Computed values

AuCu2 [P63/mmc] by r2SCAN meta-GGA => density of states N(E) averaged over approximately EF ± 0.4 eV 0.300 states/eV per atom
Ti4InN [P2_1/m, monoclinic], cadmium substitutional on indium, on 1 of 4 sublattice sites by DFT (PBEsol) => density of states N(E) averaged over approximately EF ± 0.4 eV 0.876 states/eV per atom